Calculated properties

hydroxylated wurtzite ZnO(0001), with 5.6 bridging OH per nm², surface Zn atom (bonded to 3 O, and to O of the adsorbate; 1.2 Å below the adsorbate-free surface's top heavy atom) beside the adsorbed product of the step O-InMe(dmp)* + H2O → O-In(OH)(dmp)* + CH4 (earlier: InMe2(dmp) binds at O-H and loses Me as CH4; dmp = 3-dimethylaminopropyl), coverage 0.92 per nm² by r2SCAN on r2SCAN+rVV10 geometries (remark: the slab has an unscreened polarization field; the product may have lower forms) → Bader charge of Zn (ground state) 1.31 e, Bader charge of Zn (with the core hole, counting its charge) 1.89 e